| Formula | Space group | System | Theory | Substitution energy [eV] |
|---|---|---|---|---|
| SnGe2SeTe2 | Cm | Ga substituting for Ge (site 1 of 2), 1 in 8 | DFT-PBEsol | -0.21 |